Computed values

interstitial N near the interface of SiO2 on Si3N4, 1.1 Å into the amorphous SiO2 from interface 2, bonded to 1 N + 1 Si at charge +1, bonded to 3 Si at charge -3 | TASK (remark: one site in one model; a metastable level in HSE06; includes a wider rearrangement of the stack; the defect moves or rebonds away from this site; not converged with the cell's size; the same calculation in HSE06 missed its lab check) | ε(-1/-2) − E_VBM, a-Si3N4: 2.44 eV
near-interfacial H_i defect in an a-Al2O3/a-Si3N4 stack, 2.4 Å from interface 2 in a-Si3N4, bonded to 1 N for q = +1 and to 1 Si for q = -1 | HSE06 (remark: one site in one model; not converged with the cell's size; its depth differs with its charge; this method missed its lab check) | ε(+1/-1) − E_VBM, a-Si3N4: 2.47 eV | separation between the amorphous Si3N4 conduction-band edge and the +1/-1 trap level, EC − Et: 1.97 eV | ε(+1/-1) − E_VBM, a-Al2O3: 4.61 eV | separation between the amorphous Al2O3 conduction-band edge and the +1/-1 trap level, EC − Et: 0.83 eV